## Cd3In2O6 (R3m)
PBEsol results
shear modulus (Hill average): 24.83 GPa
Young's modulus (Hill average): 69.90 GPa
elastic constant C11: 166.7 GPa
elastic constant C12: 125.1 GPa
elastic constant C13: 92.88 GPa

## ZnCdSiGeAs₄ (I4̄)
r2SCAN results
shear modulus (Hill average): 38.71 GPa
Young's modulus (Hill average): 97.91 GPa
elastic constant C11: 106.4 GPa
elastic constant C12: 49.76 GPa
elastic constant C13: 52.83 GPa
elastic constant C33: 100.0 GPa